According to HSE, Ca3UN4 in I4/mmm has a calculated band gap of 2.6 eV.
According to GGA-PBEsol, BiPd in P21/c, monoclinic has a calculated band gap of 0.0 eV. Experiment gives BiPd (orthorhombic, Cmc21) a band gap of 0 eV (a metal, no gap).
At the DD-r2SCANH with spin-orbit coupling level, ordered CuIn0.5Al0.5S2 in I-4, tetragonal shows a calculated band gap of 2.2 eV.
At the r2SCAN+rVV10 level, Bi4Ca3Sr2 in P21/c, monoclinic (remark: without spin-orbit coupling) shows a calculated band gap of 0.1 eV.
According to HSE, Dy2SrO4 in Fd-3m, cubic (remark: 4f levels left out) has a calculated band gap of 5.1 eV.
At the HSE level, Zn2Sr2As3 in C2/m, monoclinic shows a calculated band gap of 0.7 eV.
According to DD-RSH-CAM with spin-orbit coupling, ZnAlPS in R3m has a calculated band gap of 3.3 eV.
At the r2SCAN+rVV10 level, HgCs2Te2 in I4/mmm, tetragonal shows a calculated band gap of 1.9 eV.
According to r²SCAN, ZrAsH in P-6m2, hexagonal has a calculated band gap of 0.0 eV.
According to r²SCAN, AgCaGe2 in Pnma, orthorhombic has a calculated band gap of 0.0 eV.
At the HSE level, MgZn2Se3 in Cmc21 shows a calculated band gap of 2.8 eV.
According to HSE, FeMg2BiO6 in R3, rhombohedral has a calculated band gap of 2.5 eV.
At the r²SCAN level, NiZrSb in Pnma, orthorhombic shows a calculated band gap of 0.0 eV.
At the HSE level, Al2InP3 in Cc, monoclinic shows a calculated band gap of 2.3 eV.
At the r²SCAN level, PdTa in P4/nmm, tetragonal shows a calculated band gap of 0.0 eV.
According to HSE, PbSnTe2 in R-3m has a calculated band gap of 0.7 eV.